{"formula": "TaNb7N12", "sg": "Pm", "xc": "PET-OMAD-S (machine-learned potential)", "bulk modulus [GPa]": 311}
{"formula": "MnPdTe4", "case": "(010) thin film, film thickness ca. 8 Å, Miller–Bravais indices {11-20} in the hexagonal parent, Fe substitution at the outermost Mn positions", "xc": "PBEsol+DMFT", "calculated band gap [eV]": 0.00}
{"formula": "Nb4ZnAlC2", "sg": "P-6m2", "xc": "DFT-r2SCAN", "density of states within about 0.4 eV of the Fermi level [states/eV per atom]": 0.427}
{"formula": "MnCoPt2Ni2", "sg": "P2/m", "xc": "SevenNet-0 (machine-learned potential)", "shear modulus (Hill average) [GPa]": 59.33, "Young's modulus (Hill average) [GPa]": 156.5, "Poisson's ratio (Hill average)": 0.319, "longitudinal speed of sound in a polycrystal [km/s]": 4.051, "transverse speed of sound in a polycrystal [km/s]": 2.088, "elastic Debye temperature [K]": 298.8}
{"formula": "Ta6RhPt5", "sg": "Immm", "case": "(001)-oriented surface, 5.9 Å thick layer", "xc": "DFT-HSE06", "calculated band gap [eV]": 0.00}
{"formula": "L12-ordered Au3Cu", "xc": "HISS", "density of states within about 0.4 eV of the Fermi level [states/eV per atom]": 0.203}
{"formula": "SnGeS2Se2", "sg": "P21/m", "case": "nanosheet, 1L nanosheet", "xc": "DFT-HSE06", "remark": "doubtful: it includes the strain energy of another functional's geometry", "energy of formation [eV/atom]": -0.26}
{"formula": "AlB3N3As", "sg": "Pm", "case": "neutral N-site vacancy (V_N) (site 1 of 3), 32 atoms/cell", "xc": "MS-B86bl", "density of states within about 0.4 eV of the Fermi level [states/eV per atom]": 0.117}